Si(110):H with one Si–H bond per top-layer atom, reaction PH2(tBu) → PH(tBu)* + H* (opening one of the surface's Si-Si bonds; PH2(tBu) = (tert-butyl)phosphine), surface cell area 1.25 nm² / r²SCAN+rVV10 / r(P–Si) for the bond formed, product structure 2.27 angstrom / r(H–Si) for the bond formed, product structure 1.49 angstrom